DFT results

With r2SCAN meta-GGA, we obtain for GaLa2Si3 (space group Pmm2) a mean atomic volume of 22.1 Å³ per atom. With r2SCAN+rVV10, we obtain for Pu3URb3S8 (space group R-3m) a mean atomic volume of 30.0 Å³ per atom. Calculations on NaCs2GeSb2 (space group Ibam) with r2SCAN+rVV10 yield a mean atomic volume of 37.1 Å³ per atom. With r2SCAN+U, we obtain for NpNiCeO6 (space group P-31c) a mean atomic volume of 13.4 Å³ per atom. With r2SCAN meta-GGA, we obtain for InMg3Sc4 (space group R-3m) a mean atomic volume of 22.8 Å³ per atom. With r2SCAN meta-GGA, we obtain for ZnRh2Ca2 (space group Immm) a mean atomic volume of 20.1 Å³ per atom. Calculations on Zr5O2 (space group C2/c) with r2SCAN meta-GGA yield a mean atomic volume of 17.1 Å³ per atom. With r2SCAN meta-GGA, we obtain for Ca2IrSi2 (space group C2/m) a mean atomic volume of 20.5 Å³ per atom. With r2SCAN meta-GGA, we obtain for ReInBa4O8 (space group Cmmm) a mean atomic volume of 16.4 Å³ per atom. With r2SCAN meta-GGA, we obtain for Ba3MgSn (space group P21/c) a mean atomic volume of 43.1 Å³ per atom. With r2SCAN+U, we obtain for PdCoBiO6 (space group P-31c) a mean atomic volume of 10.9 Å³ per atom. With r2SCAN+U, we obtain for Mo2SrBaO6 (space group I4/mmm) a mean atomic volume of 13.2 Å³ per atom.